formula & symmetry & case & functional & substitution energy [eV] \\
\hline
Ti$_{2}$SiMoC$_{4}$ & P3m1 & substitutional B on the C site (next to 1 Si and 3 Ti), site fraction 1/16 & DFT-r2SCAN & 2.17 \\